polar orthorhombic (Pca21) Hf0.5Zr0.5O2 with Si on 3.12% of the cation sites, σ = 0, single SQS configuration, Zr16Hf15SiO64 by PBEsol (remark: not checked against measurements) → lattice constant a 5.236 Å, lattice constant b 5.017 Å, lattice constant c 5.054 Å
rutile TiO2 with 1 Ge for Ti in 8 formula units, (110) film clamped to the lattice of SnO2, space group P1, the ideal rutile cell's axes a ≤ b by LDA (remark: not checked against measurements; for one orientation of the dopants) → lattice constant a 4.533 Å, lattice constant b 4.536 Å, lattice constant c 3.192 Å, volume per formula unit 32.70 Å³, largest deviation of a cell angle from 90° 4.8 degrees